Computed values

* amorphous 10:1:1 indium-gallium-zinc oxide, O atom (bonded to 1 In and 2 Ga; 3.81 Å from the defect) at an O vacancy with one H 2.3 Å away (charge -1; as H on metal; the missing O was bonded to 3 In; the metals nearest to the vacant site are In at 1.5 Å, In at 1.9 Å, In at 2.3 Å, In at 3.1 Å and In at 3.5 Å): LAK on r2SCAN geometries (remark: such values missed their lab check; a learned potential made the glass; it may ionize in a larger cell; metals trap two of the electrons, and in HSE06 such forms are almost never as stable as charge +1) electric quadrupole coupling constant C_Q of the O-17 nucleus 4.98 MHz
* amorphous InGaZnO4, O atom (bonded to 1 In, 1 Ga and 1 Zn; 2.68 Å from the defect) at an O vacancy with one H 2.4 Å away (charge -1; as H on metal; the missing O was bonded to 3 In and 1 Ga; the metals nearest to the vacant site are Ga at 1.4 Å, In at 1.9 Å, In at 2.1 Å, In at 2.5 Å and Ga at 3.4 Å): r2SCAN (remark: such values missed their lab check; a learned potential made the glass; it may ionize in a larger cell; metals trap two of the electrons, and in HSE06 such forms are almost never as stable as charge +1; the sign means little, as η is near 1) electric quadrupole coupling constant C_Q of the O-17 nucleus 5.25 MHz, ηQ 0.91
* amorphous In-Ga oxide (In:Ga = 1:5), O atom (bonded to 1 In and 2 Ga; 3.26 Å from the defect) at interstitial H (charge -1; as a hydroxyl; nearest metals Ga at 2.6 Å, In at 2.7 Å, Ga at 2.8 Å, Ga at 2.9 Å and Ga at 3.2 Å): LAK on r2SCAN geometries (remark: such values missed their lab check; a learned potential made the glass; metals trap two of the electrons, and in HSE06 such forms are almost never as stable as charge +1; includes a lasting rearrangement of the glass) electric quadrupole coupling constant C_Q of the O-17 nucleus 3.39 MHz
* amorphous gallium-zinc oxide (5:1 Ga:Zn), O atom (bonded to 3 Ga; 3.32 Å from the defect) at an O vacancy (charge 0; the missing O was bonded to 2 Ga and 1 Zn; nearest metals Zn at 1.6 Å, Ga at 1.7 Å, Ga at 1.7 Å, Ga at 3.2 Å and Ga at 3.7 Å): LAK on r2SCAN geometries (remark: such values missed their lab check; a learned potential made the glass) electric quadrupole coupling constant C_Q of the O-17 nucleus 4.39 MHz